Computed values

cuprite cuprous oxide, substitutional ruthenium impurity at the copper site (RuCu), 1 in 16 by DFT-PBEsol -> substitution energy 2.22 eV
rhombohedral WVTi3C5 [No. 160], substitutional phosphorus impurity at the carbon site (P_C) (site 4 of 5), 1 in 20 by SevenNet-0 (machine-learned potential) -> substitution energy -0.14 eV
Nb2WMo4 [R3m], Cr substituting for Mo (next to 4 Mo and 4 Nb), 1 in 16 by DFT-PBEsol -> substitution energy 0.48 eV
Y2CrFe [R3m], Mn substituting for Cr, 1 in 7 by r2SCAN+rVV10 -> substitution energy -0.42 eV